Calculated properties

Calculations on ordered Mg$_{0.5}$Zn$_{0.5}$O(100) in Pmmn, No. 59 (9.0-Å-thick slab) with LDA yield an electron affinity of 3.87 eV.